Calculated properties

| formula | space group | system | theory | undoped Seebeck coefficient at 300 K (scattering rate proportional to the DOS) [μV K⁻¹] |
|---|---|---|---|---|
| TbAlGeTe | #156 | temperature: 300 | scattering in proportion to the density of states in PBEsol with spin-orbit coupling | 38 |